Calculated properties

Q: What does r2SCAN+rVV10 give for the hexagonal NiSb(10-10)/orthorhombic NdRhO3(100) interface (remark: this method failed a lab check: work of separation)?
A: The work of separation W_sep is 1.64 J/m^2.

Q: What does r2SCAN+rVV10 give for the cubic YPt2(110)/tetragonal Rb2CaH4(001) interface (remark: this method failed a lab check: work of separation)?
A: The work of separation W_sep is 1.31 J/m^2.

Q: What does r2SCAN+rVV10 give for the rhombohedral RbYS2(0001)/cubic Ge(100) interface?
A: The work of separation W_sep is 0.40 J/m^2, the minimum interfacial distance is 3.55 Å and the interface dipole potential step ΔV is -3.29 eV.

Q: What does r2SCAN+rVV10 give for the cubic GaP(110)/cubic Si(110) interface?
A: The ideal work of separation is 2.81 J/m^2, the minimum distance across the interface is 2.27 Å and the interfacial dipole shift is -0.16 eV.

Q: What does r2SCAN+rVV10 give for P63/mmc Pt2B(0001) on Fm-3m PbSe(111) (remark: this method failed a lab check: work of separation)?
A: The work of separation W_sep is 0.87 J/m^2.

Task: estimate the r2SCAN+rVV10 result for the lithium niobate-structured LiNbO3(11−20)–Cr(110) interface (remark: this method failed a lab check: a work of adhesion's change between two substrates).
Answer: work of separation W_sep 1.99 J/m^2, adhesion energy W_ad (capped at twice the metal's surface energy) 1.99 J/m^2 and contact angle θ 111 degrees

Task: estimate the r2SCAN+rVV10 result for the tetragonal AlGaAs2(112) [zincblende (110)]/cubic SnTe(110) interface.
Answer: work of separation W_sep 0.48 J/m^2, minimum interfacial distance 2.65 Å and interface dipole potential step ΔV 0.40 eV

Task: estimate the r2SCAN+rVV10 result for the monoclinic ZrO2(111)/orthorhombic SrH2(001) interface.
Answer: work of separation W_sep 1.27 J/m^2, minimum interfacial distance 2.05 Å and interface dipole potential step ΔV 2.18 eV